First-principles data

Crystal  Case  Functional  Remark  Result
amorphous gallium-zinc oxide (5:1 Ga:Zn)  Ga atom (neighbours O at 1.89, 1.90, 1.92, 2.04 and 2.07 Å; nearest metal Ga at 2.93 Å; 4.33 Å from the defect) at an O vacancy (charge +1; the missing O was bonded to 3 Ga; nearest metals Ga at 1.8 Å, Ga at 2.0 Å, Ga at 2.3 Å, Ga at 3.2 Å and Ga at 3.7 Å)  r²SCAN  a learned potential made the glass; this form is never the stable one in HSE06  net s spin on the atom (in its PAW sphere) 0.003 electrons; net p spin on the atom (in its PAW sphere) 0.003 electrons; net d spin on the atom (in its PAW sphere) 0.001 electrons
amorphous In-Ga oxide (In:Ga = 1:5)  Ga atom (neighbours O at 1.90, 1.92, 1.94, 1.95 and 2.02 Å; H at 2.07 Å; nearest metal Ga at 2.90 Å; 2.07 Å from the defect) at interstitial H (charge 0; as H on metal; nearest metals Ga at 2.1 Å, Ga at 2.1 Å, Ga at 2.6 Å, Ga at 3.0 Å and Ga at 3.1 Å)  LAK on r²SCAN geometries  a learned potential made the glass; this form is never the stable one in HSE06  net s spin on the atom (in its PAW sphere) -0.007 electrons; net p spin on the atom (in its PAW sphere) -0.001 electrons; net d spin on the atom (in its PAW sphere) 0.012 electrons
amorphous InGaZnO4 (cooled at 270 K/ps)  In atom (neighbours O at 2.09, 2.10, 2.15, 2.18 and 2.27 Å; nearest metal Ga at 3.15 Å; 2.42 Å from the defect) at an O vacancy (charge +1; the missing O was bonded to 2 In and 2 Zn; nearest metals Zn at 1.8 Å, In at 2.0 Å, Zn at 2.1 Å, In at 2.4 Å and Ga at 3.4 Å)  LAK on r²SCAN geometries  a learned potential made the glass; it may ionize in a larger cell; this form is never the stable one in HSE06  net s spin on the atom (in its PAW sphere) 0.006 electrons; net p spin on the atom (in its PAW sphere) 0.000 electrons; net d spin on the atom (in its PAW sphere) 0.002 electrons
non-crystalline In–Ga–Zn oxide with [In]:[Ga]:[Zn] = 1:3:6  O atom (neighbours Zn at 1.99 Å (which has 4 O), In at 2.09 Å (5 O), Zn at 2.16 Å (4 O), Zn at 2.16 Å (5 O); 2.43 Å from the defect) at interstitial H (charge 0; as H on metal; nearest metals Zn at 1.7 Å, Zn at 1.7 Å, Ga at 2.5 Å, Zn at 2.9 Å and In at 3.4 Å)  HSE06 on r²SCAN geometries  a learned potential made the glass; the structure isn't a minimum in HSE06; this form is never the stable one in HSE06  net s spin on the atom (in its PAW sphere) 0.005 electrons; net p spin on the atom (in its PAW sphere) 0.084 electrons
non-crystalline Ga<sub>2</sub>O<sub>3</sub>  Ga atom (neighbours O at 1.85, 1.86, 1.87 and 1.96 Å; nearest metal Ga at 3.03 Å; 2.27 Å from the defect) at an O vacancy (charge +1; the missing O was bonded to 3 Ga; nearest metals Ga at 1.7 Å, Ga at 2.3 Å, Ga at 3.1 Å, Ga at 3.3 Å and Ga at 3.6 Å)  HSE06 on r²SCAN geometries  a learned potential made the glass; this form is never the stable one in HSE06  net s spin on the atom (in its PAW sphere) 0.000 electrons; net p spin on the atom (in its PAW sphere) 0.003 electrons; net d spin on the atom (in its PAW sphere) 0.006 electrons
amorphous Ga-Zn oxide (Ga:Zn = 1:5)  O atom (neighbours Zn at 1.83 Å (which has 3 O), Zn at 1.89 Å (4 O), Zn at 1.94 Å (4 O), Zn at 2.25 Å (5 O); 2.66 Å from the defect) at interstitial H (charge 0; as H on metal; nearest metals Zn at 1.7 Å, Zn at 1.8 Å, Zn at 3.0 Å, Zn at 3.1 Å and Zn at 3.3 Å)  r²SCAN  a learned potential made the glass; this form is never the stable one in HSE06  net s spin on the atom (in its PAW sphere) 0.003 electrons; net p spin on the atom (in its PAW sphere) 0.128 electrons
amorphous indium-zinc oxide (1:5 In:Zn)  Zn atom (neighbours O at 1.95, 2.00, 2.02 and 2.02 Å; nearest metal Zn at 2.74 Å; 2.42 Å from the defect) at interstitial H (charge 0; as H on metal; nearest metals Zn at 1.7 Å, Zn at 1.7 Å, Zn at 2.4 Å, Zn at 2.7 Å and Zn at 2.8 Å)  r²SCAN  a learned potential made the glass; this form is never the stable one in HSE06  net s spin on the atom (in its PAW sphere) -0.002 electrons; net p spin on the atom (in its PAW sphere) -0.002 electrons; net d spin on the atom (in its PAW sphere) 0.001 electrons
amorphous indium-zinc oxide (1:1 In:Zn)  In atom (neighbours O at 2.09, 2.19, 2.21, 2.28, 2.29 and 2.30 Å; nearest metal In at 3.22 Å; 4.86 Å from the defect) at an O vacancy (charge +1; the missing O was bonded to 4 In; nearest metals In at 2.1 Å, In at 2.3 Å, In at 2.4 Å, In at 2.4 Å and Zn at 3.3 Å)  LAK on r²SCAN geometries  a learned potential made the glass; it may ionize in a larger cell; this form is never the stable one in HSE06  net s spin on the atom (in its PAW sphere) 0.005 electrons; net p spin on the atom (in its PAW sphere) 0.002 electrons; net d spin on the atom (in its PAW sphere) 0.000 electrons
amorphous In-Ga-Zn oxide (In:Ga:Zn = 1:1:4)  In atom (neighbours O at 2.07, 2.08, 2.18, 2.19 and 2.23 Å; nearest metal Zn at 2.98 Å; 4.87 Å from the defect) at an O vacancy (charge +1; the missing O was bonded to 4 Zn; nearest metals Zn at 2.0 Å, Zn at 2.1 Å, Zn at 2.2 Å, Zn at 3.2 Å and Zn at 3.3 Å)  HSE06 on r²SCAN geometries  a learned potential made the glass; this form is never the stable one in HSE06  net s spin on the atom (in its PAW sphere) 0.002 electrons; net p spin on the atom (in its PAW sphere) 0.001 electrons; net d spin on the atom (in its PAW sphere) 0.000 electrons
amorphous In-Ga-Zn oxide (In:Ga:Zn = 1:2:1)  In atom (neighbours O at 2.03, 2.06, 2.08 and 2.12 Å; nearest metal Zn at 3.11 Å; 2.55 Å from the defect) at an O vacancy (charge +1; the missing O was bonded to 1 In, 1 Ga and 1 Zn; nearest metals Ga at 1.9 Å, Zn at 2.3 Å, In at 2.5 Å, Ga at 3.2 Å and Zn at 3.2 Å)  r²SCAN  a learned potential made the glass; this form is never the stable one in HSE06  net s spin on the atom (in its PAW sphere) 0.009 electrons; net p spin on the atom (in its PAW sphere) 0.003 electrons; net d spin on the atom (in its PAW sphere) 0.001 electrons
amorphous gallium-zinc oxide (1:1 Ga:Zn)  Zn atom (neighbours O at 1.88, 1.94 and 2.04 Å; H at 1.68 Å; nearest metal Zn at 2.76 Å; 1.68 Å from the defect) at an O vacancy holding one H (charge 0; as H on metal; the missing O was bonded to 2 Ga and 1 Zn; nearest metals Ga at 1.6 Å, Ga at 2.0 Å, Zn at 2.2 Å, Ga at 3.3 Å and Ga at 3.5 Å)  r²SCAN  a learned potential made the glass; it may ionize in a larger cell; this form is never the stable one in HSE06  net s spin on the atom (in its PAW sphere) 0.013 electrons; net p spin on the atom (in its PAW sphere) 0.018 electrons; net d spin on the atom (in its PAW sphere) 0.006 electrons
amorphous indium-gallium oxide (1:2 In:Ga)  O atom (neighbours Ga at 1.88 Å (which has 4 O), Ga at 2.08 Å (5 O), In at 2.22 Å (5 O), In at 2.35 Å (6 O); 2.41 Å from the defect) at an O vacancy (charge +1; the missing O was bonded to 1 In and 2 Ga; nearest metals Ga at 1.5 Å, Ga at 1.9 Å, In at 2.4 Å, Ga at 3.5 Å and Ga at 3.5 Å)  r²SCAN  a learned potential made the glass; this form is never the stable one in HSE06  net s spin on the atom (in its PAW sphere) 0.005 electrons; net p spin on the atom (in its PAW sphere) 0.063 electrons